Simulation summary

TaN (P63/mmc), -3% biaxial strain in the (0001) plane
functional: AM05
D(E) averaged from about 0.2 eV below to about 0.2 eV above E_F: 0.194 states/eV per atom
Fermi-surface average of v_F: 5.821 10⁵ m/s
E_strain: 50.39 meV per atom
⟨σ_∥⟩ (tension positive): -27.16 GPa